First-principles data

As2 Ni4 Y1(211) [P4_2/mnm, tetragonal], non-spin-polarized | r2SCAN meta-GGA | E_surf: 1.40 J m⁻²
AgI [I4/mmm], (116) surface | r2SCAN+rVV10 (remark: perhaps lowered by a distortion) | E_surf: 0.27 J m⁻²
As4 Ba4 O3 Zn5(107) [I-4m2, tetragonal] | r2SCAN+rVV10 (remark: may be polar) | E_surf: 0.75 J m⁻²
RePt2 [P-3m1], (01-11) surface | r2SCAN+rVV10 | E_surf: 2.38 J m⁻²
Au2 Ba2 Pt1(010) [Cmcm, orthorhombic] | GGA-PBEsol | E_surf: 0.28 J m⁻²
Ba3 Ca3 Ga2 Ir1(0001) [P-62m, hexagonal] | r2SCAN meta-GGA | E_surf: 0.51 J m⁻²
Al1 O3 Pr1(10-14) [R-3c, rhombohedral] | r2SCAN meta-GGA | E_surf: 1.57 J m⁻²
Co5 Na2 O10(001) [P-1, triclinic] | r2SCAN+U+rVV10 | E_surf: 0.64 J m⁻²
Ga1 Li1 Se2(11-22) [P3m1, trigonal] | r2SCAN+rVV10 | E_surf: 0.38 J m⁻²
Li1 Mg1 N4 Ta1 Zr1(110) [C2, monoclinic] | r2SCAN meta-GGA | E_surf: 1.24 J m⁻²
Ge1 Hf1 Si1(001) [Cmcm, orthorhombic] | r2SCAN meta-GGA | E_surf: 1.36 J m⁻²
As20 Os1 Re8 Si1(110) [C2/m, monoclinic] | r2SCAN+rVV10 | E_surf: 1.18 J m⁻²
Mo1 Na1 O3(130) [Cmcm, orthorhombic] | r2SCAN meta-GGA | E_surf: 0.80 J m⁻²
Gd7 O32 Si1 Ti1 V7(120) [Fmm2, orthorhombic] | r2SCAN meta-GGA | E_surf: 0.87 J m⁻²
FeSi-type CoGe(210) | r2SCAN meta-GGA | E_surf: 1.23 J m⁻²
Ba1 Hg1 Te2(100) [Pa-3, cubic] | r2SCAN+rVV10 | E_surf: 0.32 J m⁻²
Ti2Co2SnTe [I-42d], (110) surface, no spin | r2SCAN meta-GGA | E_surf: 1.84 J m⁻²
Sr2InSbO6 [P21/c], (001) surface | r2SCAN meta-GGA | E_surf: 1.31 J m⁻²
Fe1 Nb1 Si2(001) [Pbam, orthorhombic] | r2SCAN meta-GGA | E_surf: 2.00 J m⁻²
Ce1 O8 Sn3(010) [P2/c, monoclinic] | r2SCAN meta-GGA | E_surf: 1.24 J m⁻²
Np1 Pt3(0001) [P6_3/mmc, hexagonal] | GGA-PBEsol | E_surf: 1.43 J m⁻²
half-Heusler ScNiSb [F-43m], (111) surface, no spin | r2SCAN+rVV10 (remark: may be polar) | E_surf: 1.95 J m⁻²
WONH [P3m1], (01-13) surface | r2SCAN+rVV10 (remark: may be polar) | E_surf: 1.91 J m⁻²
Al1 C1 Sc2(0001) [P6_3/mmc, hexagonal] | GGA-PBEsol | E_surf: 1.31 J m⁻²